According to linear response in r2SCAN, cubic Hg7Na [Fm-3m, No. 225] has an electron-phonon interaction constant λ of 0.99. At the linear response in r2SCAN level, YCoGa3Ge [I4mm] shows an electron-phonon interaction constant λ of 0.34. According to linear response in r2SCAN, CoNiSi4 [P4/mmm] has an electron-phonon interaction constant λ of 0.22. At the linear response in r2SCAN level, rhombohedral AlAg3 [R3, No. 146] shows an electron-phonon interaction constant λ of 0.17. According to linear response in r2SCAN, tetragonal AgSc2Si2 [P4/mbm, No. 127] has an electron-phonon interaction constant λ of 0.41. According to linear response in r2SCAN, orthorhombic Y2Ge [Cmcm, No. 63] (spin-orbit: if heavy) has an electron-phonon interaction constant λ of 0.14. At the linear response in PBEsol level, ScWC2 [I41/amd] shows an electron-phonon interaction constant λ of 0.82. According to linear response in r2SCAN, V3TcB4 [Pmm2] has an electron-phonon interaction constant λ of 0.39.